Calculated properties

When a surface Ru atom (bonded to 6 Al and 4 Ru, and to 2 C of the adsorbate; 0.2 Å above the adsorbate-free surface's top heavy atom; one of 2 alike) beside intact adsorbed RuCp2 on bare RuAl(110) (coverage 1.00 per nm²) is calculated with r2SCAN on r2SCAN+rVV10 geometries (remark: partly dissociated, with a bond stretched by over 18%; at best metastable, as a reacted form is lower), the ground-state Bader charge of Ru is -1.20 e and the final-state Bader charge of Ru, including the core-hole charge is -1.15 e.

When a Ru atom (bonded to 1 O at 1.93 Å and 9 Ru at 2.55 to 2.75 Å; bonded to the added O; 4.1 Å into the electrode from the electrode's other outer plane) at interstitial O (3.5 Å into the electrode from the electrode's outer plane) in a stack of Ru(0001)/a-SiO2/Ru(0001) stack with 1.1 extra O atoms per nm² is calculated with r2SCAN meta-GGA (remark: one small model of the interface), the ground-state Bader charge of Ru is 0.25 e.

When the Ru_i defect in cubic hafnium carbide (Fm-3m) is calculated with r2SCAN meta-GGA, the QTAIM atomic charge q(Ru) is 0.02 e, the magnetic moment on the Ru atom is 0 Bohr magnetons, the trace of the relaxation volume tensor is 24.5 Å^3 and the shortest ruthenium-carbon distance is 1.79 angstrom.

When Ru on Cu's site in CuAl2 (I4/mcm) (θ phase structure, 96-site supercell) is calculated with r2SCAN meta-GGA, the QTAIM atomic charge q(Ru) is -3.87 e, the shortest ruthenium-copper distance is 2.51 angstrom, the offset Δr(Ru) from the lattice site is 0.00 angstrom, the number of nearest neighbors of the Ru atom is 10, the trace of the relaxation volume tensor is 4.0 Å^3 and the hydrostatic component of the elastic dipole, Tr(P)/3 is 2.9 eV.